Crystal  Symmetry  System  Functional  Calculated minimum direct energy gap [eV]
C8H2F4Se4  C2/m  P = 4.5 GPa  r2SCAN+D3(BJ)  1.378
double perovskite tricalcium tungstate  -  under uniaxial strain of -1.2% in the [100] direction  DFT-LDA  3.363
Cu2 Si1 Te3  Cc  -  HSE  1.063
C14H10N2  P21/c  at 1 GPa  rVV10  2.459